When an oxygen adatom on magnesium (0001) is calculated with r2SCAN+rVV10, the shortest interatomic distance to Mg at the equilibrium adsorption site (lowest in energy) is 1.94 Å, the vertical distance above the outermost atom of the clean surface, at the minimum-energy site is -0.34 Å, the abs(m_s) of the adatom from Hirshfeld partitioning, lowest-energy adsorption site is 0.00 μB and the hcp-hollow energy minus fcc-hollow energy is -0.475 eV.